DFT results

When KF (F-43m) is calculated with r2SCAN, the net magnetic moment μ is 0.00 Bohr magnetons per atom.